SiO$_2$(101) (α-cristobalite, single SiOH: 4.9 nm⁻²), adsorbed product of the step O-ZnMe* + H → O-Zn(CH2)* + H2 (earlier: ZnMe2 binds at O-H and loses Me as CH4), coverage = 0.61/nm2 by r²SCAN on r²SCAN+rVV10 geometries (remark: the product may have lower forms) => adsorbate-induced VL shift vs. the surface before adsorption -0.16 eV
glassy Ga$_2$O$_3$, O atom (bonded to 3 Ga; 2.29 Å from the defect) at an O vacancy (charge +2; the missing O was bonded to 3 Ga; nearest metals Ga at 2.4 Å, Ga at 2.5 Å, Ga at 2.7 Å, Ga at 3.1 Å and Ga at 3.7 Å) by r²SCAN (remark: not checked against measurements; a learned potential made the glass; includes a lasting rearrangement of the glass; without the cell's charged background, about 0.2 eV higher per unit of positive charge; with the core hole its sign may differ) => O 1s binding energy shift without final-state effects, relative to the O average in the defect-free film 0.82 eV, defect-induced initial-state shift in the O 1s binding energy of the same atom 0.69 eV
amorphous In-Ga-Zn oxide (In:Ga:Zn = 1:1:2), In atom (neighbours O at 2.09, 2.09, 2.28 and 2.34 Å; nearest metal Zn at 3.00 Å; 1.6 Å from the defect) with the most spin in its sphere at an O vacancy with one H 4.7 Å away (charge 0; as H on metal; the missing O was bonded to 1 In and 2 Zn; the metals nearest to the vacant site are In at 1.6 Å, Zn at 2.2 Å, Zn at 2.4 Å, Zn at 3.1 Å and Ga at 3.4 Å) by r²SCAN (remark: not checked against measurements; a learned potential made the glass; it may ionize in a larger cell; this method's Ga and In couplings were 30 to 70% too small in two measured radicals; the isotropic part lacks core polarization; this form is never the stable one in HSE06) => a$_{iso}$(¹¹⁵In) 3287 MHz, weakest principal hyperfine coupling to the indium-115 nucleus 3214 MHz, ¹¹⁵In HFCC (intermediate-magnitude principal component) 3219 MHz, principal ¹¹⁵In hyperfine coupling constant of greatest magnitude 3427 MHz
cubic TaC (#225), Sn diffusing by the vacancy mechanism, occupying the Ta lattice site, associated with a missing Ta atom by r²SCAN => net Bader charge of the Sn atom in the transition state 1.79 e, transition-state tin magnetic moment 0 Bohr magnetons, relaxation volume ΔV$_{rel}$ at the transition state 10.2 Å3, shortest Sn–C separation in the transition-state geometry 2.18 angstrom
gas-phase dissociative electron attachment e⁻ + BPhCl2 → BCl2 + Ph⁻ by B2GP-PLYP-D3(BJ)//ωB97X-D3(BJ) (remark: not checked against measurements) => thermodynamic threshold (T = 0 K) 4.07 eV
bare rutile TiO2(110), ordered monolayer of the phosphonic acid C12H24F3O3P (R-PO(OH)2 → RPO3H* + H*, R = 12,12,12-trifluorododecyl, H* on a surface anion), 2.61 molecules per nm², 1 per cell by r²SCAN+rVV10 on rev-vdW-DF2 geometries (remark: this kind of calculation missed its lab check; sensitive to the slab's thickness; such changes were mostly too negative) => work function shift ΔΦ on coating (vacuum-level step, excluding band bending) -0.89 eV
an O vacancy near the interface of SiO2 on Si(110), 0.7 Å into the amorphous SiO2 from interface 1, total charge 0, reaction: Si-Si + H2 → Si-H + H-Si by HISS (remark: one path at one site in one model; may include a change elsewhere in the stack; not checked against measurements) => activation barrier in the forward direction 1.57 eV, reverse reaction barrier 2.75 eV, energy difference between final and initial states, E$_f$ − E$_i$ -1.17 eV
capacitor stack at 0 V (film: wurtzite Al$_{0.67}$Sc$_{0.33}$N (0001), both electrodes: Ru (0001)), 8 cation planes thick, ordered alloy with zigzag chains of the rarer cation, hcp Ru strained to fit the film, abrupt single-domain model, with 1/3 N added for each outermost cation at its top interface by r²SCAN+rVV10 (remark: not checked against measurements; such voltages were far off in lab checks, mostly with the wrong sign) => V$_{built}$-in (top-electrode minus bottom-electrode electron barrier, zero electric displacement) 0.39 V
Si, substitutional Au atom next to a substitutional Te atom, charge +1, spin 1, about C3v symmetry, nucleus: Si with 4 Si at 2.35 to 2.36 Å, 7.71 Å from the atom with the most spin, mean of 6 alike by PBEsol on HSE06 geometries (remark: the ground state is unsure) => N↑ − N↓ in the atom's Voronoi cell 0.016 electrons
monoclinic HfO$_2$, In substitutional on Hf next to a N substitutional on O, charge +1, spin 1/2, on the O site with 3 Hf at a mean 2.08 Å, about C1 symmetry, nucleus: O with 3 Hf at 2.05 to 2.11 Å, 2.7 Å from the atom with the most spin by PBEsol on HSE06 geometries => ¹⁷O isotropic hyperfine coupling constant -8.51 MHz, ¹⁷O dipolar hyperfine coupling T (A∥ = a$_{iso}$ + 2T) -6.59 MHz, electric quadrupole interaction constant eQV_zz/h of O-17 -0.77 MHz, N↑ − N↓ in the atom's Voronoi cell 0.041 electrons
cubic Y2O3 (Ia-3), Ca on Y's site next to Si on Y's site, charge 0, C1 symmetry, local vibrational mode: the highest of 4, mainly a stretch of O-Si by RPBE at r²SCAN's lattice (remark: its lab check passed, but had no case like this) => harmonic wavenumber 781 1/cm
amorphous mixed oxide of indium, gallium and zinc in the atomic proportions 1:4:1, O atom (bonded to 1 In and 2 Ga; 1.81 Å from the defect) at interstitial H (charge -1; as a hydroxyl; nearest metals Ga at 2.5 Å, Ga at 2.5 Å, Ga at 2.7 Å, Ga at 2.9 Å and Zn at 2.9 Å) by HSE06 on r²SCAN geometries (remark: such values missed their lab check; a learned potential made the glass; metals trap two of the electrons, and in HSE06 such forms are almost never as stable as charge +1; includes a lasting rearrangement of the glass) => ¹⁷O NMR quadrupolar coupling parameter C_Q 4.43 MHz